DFT results

At the ωB97M-V/SMD//B3LYP-D4 level, the intermediate in the aqueous cleavage of the Ge-H bond of GeH(SiH3)2-H (a cluster model of SiGe) by OH⁻ with N(CH3)4⁺ (3 further explicit waters, etchant at 1 mol/L, its parts already together, direct path with no adduct; at this point: with the bond broken and a new group on the center) shows an intrinsic atomic orbital charge on the central Ge of 0.47 e, an intrinsic atomic orbital charge on the leaving H of -0.58 e and a Ge-O Wiberg bond order (new bond) of 0.75.
At the ωB97M-V/SMD//B3LYP-D4 level, the fourth transition state in the aqueous cleavage of the Ge-Ge bond of Ge(OH)-Ge at a corner of a ten-atom cage cut from germanium and capped with H, as on a (111) face (a cluster model of germanium) by water (3 further explicit waters, in pure water, associative path; at this point: H transfer) shows an intrinsic atomic orbital charge on the central Ge of 0.88 e and an intrinsic atomic orbital charge on the leaving Ge of -0.18 e.
At the ωB97M-V/SMD//B3LYP-D4 level, the third intermediate in the aqueous cleavage of the Ge-Ge bond of Ge(OH)2F-GeH3 (a cluster model of germanium) by F⁻ (3 further explicit waters, etchant at 1 mol/L, associative path; at this point: with the bond broken and a new group on the center) shows an intrinsic atomic orbital charge on the central Ge of 1.83 e and an intrinsic atomic orbital charge on the leaving Ge of -0.34 e.
According to ωB97M-V/SMD//B3LYP-D4, the second intermediate in the aqueous cleavage of the Ge-Ge bond of Ge(OGeH3)3-GeH3 (a cluster model of germanium under its native oxide) by HF2⁻ (3 further explicit waters, etchant at 1 mol/L, associative path; at this point: with the bond broken and a new group on the center) has an intrinsic atomic orbital charge on the central Ge of 1.79 e, an intrinsic atomic orbital charge on the leaving Ge of -0.39 e and a Ge-F Wiberg bond order (new bond) of 0.60.
At the ωB97M-V/SMD//B3LYP-D4 level, the second intermediate in the aqueous cleavage of the Ge-Ge bond of Ge(OGeH3)2(GeH3)-GeH3 (a cluster model of germanium under its native oxide) by HF2⁻ (3 further explicit waters, etchant at 1 mol/L, direct path with no adduct; at this point: with the bond broken and a new group on the center) shows an intrinsic atomic orbital charge on the central Ge of 1.37 e and an intrinsic atomic orbital charge on the leaving Ge of -0.34 e.